Calculated properties

| formula | method | remark | result |
|---|---|---|---|
| F-43m InP(111)A on F-43m AlSb(111)B, fit 3 | HSE06 | not checked against measurements | valence band discontinuity ΔEv (positive if higher in InP) -0.68 eV; conduction band discontinuity ΔEc (positive if higher in InP) -0.85 eV |
| cubic GaN(100) covered by VN(100) | r2SCAN+rVV10 | this method failed a lab check: work of separation | work of separation per unit area 2.75 J/m^2 |